DFT results

Formula, Space group, System, expt., Method, Theoretical electronic band gap [eV]
rock-salt GaN, "Fm-3m, #225", "ε_[001] = -2%, uniaxial", "unstrained GaN (wurtzite, P63mc): band gap 3.45 eV (298 K)", HSE06, 1.73
Ta4Cr3, "P6/mmm, #191", -, -, HSE06, 0.00
LiRhO2, "Fd-3m, #227", -, -, PBEsol, 1.35
Pd3Cu, "Pmmm, #47", -, -, LDA, 0.00
HgCd4SeTe4, R3m, -, -, vdW-DF3-opt1, 0.00
Cu2ScAlSe4, I-42m, -, -, HSE06, 2.31
In6WO12, "R-3, #148", biaxially strained by -1.5% in the (0001) plane, -, OFR2, 2.21
SnSi3, "P-3m1, #164", "ε_[0001] = +1.5%, uniaxial", -, MS0, 0.42